DFT results

At the PBEsol level, SrEuIr4Ge4 [Cmmm] shows a theoretical Eg of 0.00 eV.

According to PET-OMat-S (machine-learned potential), Rh4NiRuAl6 [I4/mmm] has a C44 of 110.2 GPa, a Poisson's ratio (Voigt–Reuss–Hill average) of 0.289, a longitudinal wave velocity of the polycrystalline aggregate of 6.345 km/s, an isotropic aggregate VS of 3.455 km/s and a Debye temperature from elastic wave velocities of 484.7 K.

According to rev-vdW-DF2, Nb2WSi6 [C222] has a DOS near EF (about ±0.2 eV) of 0.296 states/eV per atom.

At the LDA level, AgHg2AlTe4 [I-42m] (at p = 1.5 GPa) shows a lowest zone-centre optic mode frequency (negative when imaginary) of 22.69 cm-1.

According to r2SCAN, K2CdGeCl6 [R3] has a direction-averaged hole mass mh (harmonic mean) of 0.802 m0.

At the SevenNet-0 (machine-learned potential) level, IrPd5As [P4/mmm] shows a bulk modulus B0 of 190 GPa.

According to PBEsol, HfNbC2 [P4/mmm] has a volume per atom of 11.6 Å³/atom.

According to r2SCAN, HgTl2SnBr4 [C2/m] has a theoretical Eg of 1.81 eV.

According to HSE06, MgCdZn2Te4 [P-42m] has a theoretical Eg of 2.14 eV.

At the r2SCAN level, SmOsGe3 [I4mm] shows a DOS near EF (about ±0.2 eV) of 0.823 states/eV per atom, a spin polarization P close to the Fermi level of 53.59 % and a largest local magnetic moment (spin contribution) of 5.279 μB.

According to BEEF-vdW, TaRu5Si4 [P4/mmm] (remark: doubtful) has a DOS near EF (about ±0.2 eV) of 0.356 states/eV per atom.

At the PBEsol level, BaPdSb2 [Cmcm] shows a theoretical Eg of 0.00 eV.